Computed values

When double perovskite Pb2MgTeO6 (R-3) is calculated with r²SCAN+rVV10, the E_f is -1.69 eV per atom.